First-principles data

[HSE06@PBE] tetragonal Li4NH(110) surface (I41/a), 8.5 Å thick layer: theoretical smallest direct gap = 2.911 eV
[PBEsol] cubic Ba2ZrPbO6 (Fm-3m): formation energy = -2.60 eV/atom
[HSE03] MgTiO3, film with its surfaces parallel to the (0001) planes, thickness ≈ 9 Å, Sn substituted for the outermost Mg: ionization energy = 6.36 eV
[PBE] chalcopyrite AgGaSe2(110) surface (I-42d), 6.4 Å thick layer: surface energy = 0.26 J/m2
[PBE0@PBE] Sb4Se3Te3 (P-1), neutral Te vacancy (3-fold site), 30-atom cell: theoretical widest gap near the Fermi level = 1.414 eV, theoretical gap between filled and empty levels = 1.414 eV; vs lab value: undoped Sb2Se1.5Te1.5 (alloy): optical gap 0.09 eV (optical properties)
[PET-OMat-S (machine-learned potential)] trigonal AuAlTe2 (P3m1) (remark: without LO-TO splitting): highest zone-center phonon frequency = 302 cm-1
[HSE06@PBE] orthorhombic HfSnS4 (Imma): theoretical band gap = 1.17 eV
[PBE] rutile SnO2(001) surface (P42/mnm), 8.1 Å thick layer: electron affinity = 6.00 eV; vs lab value: SnO2 (P42/mnm): electron affinity 4.8 eV
[PET-OMAD-S (machine-learned potential)] monoclinic MgPb4SnSe5S (Pm): volume = 26.3 Å³/atom
[PET-OMat-S (machine-learned potential)] Mn2ZnS3 (Immm) (remark: not the ground state): bulk modulus = 61 GPa
[SevenNet-0 (machine-learned potential)] tetragonal FePdSn4 (I422): volume = 20.6 Å³/atom
[revPBE] hexagonal WAs(10-10) surface (P63mc), 5.2 Å thick layer: work function = 4.63 eV